formula & symmetry & case & functional & remark & result \\
\hline
trigonal SrPbH2O2ClBr & P3m1 & uniaxial strain ε = -0.8% along [11-20] & LDA & - & directional harmonic mean hole mass ⟨1/mh*⟩⁻¹ 1.823 m_0; elastic strain energy 0.153 meV/atom; axial stress under uniaxial loading (tensile positive) -0.344 GPa \\
hexagonal V2InN & P6_3/mmc & at the lattice parameters of Ti2InN & HSE06 & - & calculated bandgap energy 0.0 eV \\
tetragonal NbIrGa5 & P4/mmm & at 5 gigapascals & MGGAC & - & electronic density of states near the Fermi level (within about 0.2 eV) 0.442 states/eV per atom \\
tetragonal ZrRuFeSn & P4/nmm & - & BLYP & doubtful: it includes the strain energy of another functional's geometry & energy relative to the ordered F-43m structure -5.407 meV/atom \\
monoclinic Cu3Pd3In2SnSb & Pm & biaxial ε∥ = +0.5%, (001) plane & SevenNet-0 (machine-learned potential) & - & elastic strain energy 0.288 meV/atom; average in-plane stress (σxx + σyy)/2 (tensile > 0) 0.500 GPa \\
GaVO4 & C2/m & - & HSE06 & - & calculated Eg^dir 3.764 eV \\
orthorhombic UFeS3 & Cmcm & uniaxial strain ε = +1.6% along [001] & PBEsol & - & net spin moment 0.4 μB/atom \\
hexagonal W2NbS6 & P-6m2 & - & rVV10 & - & average volume per atom 20 Å^3/atom \\
trigonal Rb2NaCoH6 & P-3m1 & - & HSEsol & - & electron band mass 0.52 m_0 \\
rhombohedral Mg2Hg2S3Se & R3m & - & PBEsol+D3 & doubtful: it includes the strain energy of another functional's geometry & formation energy -0.8 eV/atom \\
trigonal GeP4S7 & P-3m1 & - & rev-vdW-DF2 & - & electron band mass 0.25 m_0 \\
rhombohedral In5PSb4 & R3m & - & PET-OMat-S (machine-learned potential) & - & minimum optical phonon frequency ω_min at the Γ point (imaginary modes negative) 20.03 1/cm \\